Formula; Case; Theory; Remark; log10 of the ratio of the uptake rate on Mo(110) to that on SiO₂ at 250 °C; log10 of the ratio of the uptake rate on Mo(110) to that on SiO₂ at 400 °C; log10 of the ratio of the uptake rate on Mo(110) to that on SiO₂ at 550 °C
bare Mo(110) surface relative to amorphous SiO₂ with 4.1 OH nm⁻²; "initial uptake of MoO2Cl2 after the inhibitor 2,2,6,6-tetramethyl-3,5-heptanedione (enol) (100 Pa; a layer with a one-molecule gap in each cell wherever it stays), precursor at 10 Pa"; transition-state theory on r²SCAN+rVV10 (no better than guessing on published processes); "this method missed its lab check on sticking probabilities; first steps on ideal surfaces, not a film's selectivity; one patch of a glass that a learned potential made; the slab has a lower form; this approach missed its lab check on selectivity; uptake on Mo(110) may be too high; uptake on SiO2 may be too low"; 0.8; 1.7; 2.2